Computed values

BaGe2 (P6/mmm) by MACE-MPA-0 (machine-learned potential) → E_form -0.49 eV per atom
SnH3BrClF (Pnma) by HSE06+D3(BJ) → E_form -0.36 eV per atom
PdPt4FeSb (P4/mmm) by optPBE-vdW (remark: doubtful: it includes the strain energy of another functional's geometry) → E_form -0.21 eV per atom
Hg3MgSTe3 (Amm2) by PET-OMat-S (machine-learned potential) → E_form -0.31 eV per atom
BaFeGeO6 (P312) by rSCAN (remark: doubtful: it includes the strain energy of another functional's geometry) → E_form -1.75 eV per atom
BiNa3Se4 (Cmmm) by DFT-LDA (remark: doubtful: it includes the strain energy of another functional's geometry) → E_form -0.67 eV per atom
In2Cu2Au7 (C2/m) by MACE-MPA-0 (machine-learned potential) → E_form -0.01 eV per atom
V7NbC8 (P3m1) by GGA-PBEsol → E_form 0.01 eV per atom
Hf3SSe2Te3 (P3m1) by PET-OMat-S (machine-learned potential) (remark: doubtful: it includes the strain energy of another functional's geometry) → E_form -1.11 eV per atom
ZnPdLa2As2O2 (P-4m2) by HSE06 hybrid DFT (remark: doubtful: it includes the strain energy of another functional's geometry) → E_form -2.00 eV per atom
Mg2CdHg3O6 (C2/m) by r2SCAN meta-GGA → E_form -1.40 eV per atom
GeSb2S4 (R3m) by PET-MAD-S 1.6 (machine-learned potential) (remark: doubtful: it includes the strain energy of another functional's geometry) → E_form -0.21 eV per atom